An F atom (bonded to Mo; F-Mo 1.83 Å; one of 2 alike) of intact adsorbed MoF6 on hydroxylated monoclinic HfO2(-111) surface (2.3 terminal OH/nm², 2.3 bridging OH/nm²) (0.76 nm⁻² coverage) was studied in PBEsol ΔSCF on r2SCAN+rVV10 geometries (remark: its lab check passed, but had no case like this; partly dissociated, with a bond stretched by over 18%), where its core-level F 1s binding energy (from the vacuum level of the adsorbate-free surface, calibrated to one measured line) equals 690.02 eV.

a single Al adatom at an A step (with a square microfacet) of Ru(0001) was studied in r2SCAN+rVV10 (remark: the slab's magnetism may be an artefact), where its energy at the step's foot relative to the terrace equals -1.195 eV.

Within LAK on r2SCAN geometries, an O atom (bonded to 3 In and 1 Zn; 2.99 Å from the defect) at interstitial H (charge -1; as a hydroxyl; nearest metals Zn at 2.5 Å, In at 2.5 Å, In at 2.5 Å, In at 2.7 Å and Zn at 2.9 Å) in amorphous InGaZnO_x (In/Ga/Zn molar ratio 4/2/3) (remark: such values missed their lab check; a learned potential made the glass; it may ionize in a larger cell; metals trap two of the electrons, and in HSE06 such forms are almost never as stable as charge +1; the sign means little, as η is near 1) is found to have a quadrupole coupling C_Q of ¹⁷O of -2.13 MHz.

H migration by the interstitial mechanism in RuO2 [P42/mnm] (at the highest saddle for diffusion along [001], H next to 2 O) was studied in r2SCAN meta-GGA (remark: run without spin, though r2SCAN would give the crystal moments), where its Bader charge of H equals 0.61 e and its Bader volume of H equals 1.1 Å³.

Within HSE06 hybrid DFT, Mn on Hf's site in HfSiO4 [I41/amd] (in its lowest form at each charge) (remark: the supercell may bias an open shell's anisotropy; not checked against measurements) is found to have a slope of the formation energy with tensile biaxial strain in the (001) plane (charge -1, Fermi level at the valence band top) of 174 meV/%, a slope of the formation energy with tensile strain under uniaxial stress along [100] (charge -1, Fermi level at the valence band top, minimum over orientations) of 61 meV/% and a slope of the formation energy with tensile strain under uniaxial stress along [100] (charge -1, Fermi level at the valence band top, maximum over orientations) of 105 meV/%.

An O atom (bonded to 2 In and 2 Zn; 2.70 Å from the defect) (the lower in shift of 2 such) at an O vacancy holding one H (charge -1; as H on metal; the missing O was bonded to 3 In and 1 Zn; nearest metals In at 1.7 Å, In at 2.3 Å, In at 2.5 Å, In at 2.5 Å and Zn at 3.5 Å) in amorphous In-Zn mixed oxide with a molar In-to-Zn ratio of 1:1 was studied in r2SCAN meta-GGA (remark: not checked against measurements; a learned potential made the glass; it may ionize in a larger cell; metals trap two of the electrons, and in HSE06 such forms are almost never as stable as charge +1; without the cell's charged background, about 0.2 eV higher per unit of positive charge; with the core hole its sign may differ), where its initial-state O 1s binding-energy shift (relative to its element's mean in the defect-free film) equals -0.02 eV and its initial-state O 1s binding-energy shift (relative to the same atom without the defect) equals -0.03 eV.

An H atom (of a hydroxyl; nearest O at 0.970 and 2.24 Å; its O has In at 2.19 Å (which has 5 O), In at 2.30 Å (6 O)) at interstitial H (charge -1; as a hydroxyl; nearest metals In at 2.5 Å, In at 2.7 Å, Ga at 2.9 Å, In at 3.0 Å and Ga at 3.0 Å) in InGaZnO4 in a low-density amorphous state at 5.53 g/cm³ was studied in HSE06 on r2SCAN geometries (remark: such values missed their lab check, which had only other elements; a learned potential made the glass; it may ionize in a larger cell; metals trap two of the electrons, and in HSE06 such forms are almost never as stable as charge +1), where its quadrupole coupling C_Q of ²H equals 0.293 MHz and its field-gradient asymmetry η equals 0.07.

the reaction Ti(N(CH3)2)3(Cp)* → Ti(N(CH3)2)3* + (Cp)* on Al-terminated γ-TiAl(110) was studied in r2SCAN+rVV10//rev-vdW-DF2 (remark: this method puts whole depositions too far uphill; the slab's lower magnetic state isn't used), where its reaction energy (each species adsorbed separately) equals -1.02 eV.

Within scalar-relativistic r2SCAN, the isolated neutral H–Au diatomic system (lowest potential curve found, separated-atom asymptote set to zero) (remark: not checked against measurements) is found to have an interaction energy (0.7 Å apart) of 38.87 eV, an interaction energy (0.8 Å apart) of 20.85 eV, an interaction energy (0.9 Å apart) of 10.44 eV, an interaction energy (1 Å apart) of 4.289 eV, an interaction energy (1.1 Å apart) of 0.651 eV and an interaction energy (1.2 Å apart) of -1.452 eV.

Within DD-r2SCAN, a vacancy of Si next to a vacancy of Si in zinc-blende SiGe [F-43m] (an ordered alloy, net spin 1 μB at charge +1 and 0 μB at charge 0) (remark: the same atoms are lower as another defect; it has rearranged away from the named sites; the spin is unsure; may be a broken-symmetry spin state; such values missed their lab check) is found to have a vertical emission energy if radiative (electron capture at charge +1) of 0.98 eV and a vertical photoionization energy (hole release from charge +1) of 0.12 eV.

Within transition-state theory on r2SCAN+rVV10, 1,3-diisopropylimidazol-2-ylidene adsorbed on a-Si3N4 slab terminated by NH2 (4.3 nm⁻²) and NH (4.3 nm⁻²) (in-plane cell area 2.33 nm²) (remark: not checked against measurements; one patch of a glass that a learned potential made; the slab has a lower form) is found to have a Arrhenius activation energy of molecular desorption (250 °C) of 0.97 eV, a log10 of the prefactor of molecular desorption in s⁻¹ (250 °C) of 17.6, a log10 of the rate constant of molecular desorption in s⁻¹ (150 °C) of 6.0, a log10 of the rate constant of molecular desorption in s⁻¹ (250 °C) of 8.2, a log10 of the rate constant of molecular desorption in s⁻¹ (350 °C) of 9.7 and a log10 of the rate constant of molecular desorption in s⁻¹ (450 °C) of 10.7.

P42/nmc-phase Hf0.5Zr0.5O2 whose cation sites are 3.12% Ba and whose O sites are 1.56% vacant, the vacancies compensating the dopant (in-plane lattice fixed to the polar phase's (111) plane at +3% biaxial strain, most stable orientation of this phase, one Zr16Hf15BaO63 special quasirandom structure) was studied in DFT (PBEsol) (remark: not checked against measurements; the tetragonal cell is distorted, and is tetragonal only on average), where its calculated band gap (counting any defect levels) equals 3.75 eV.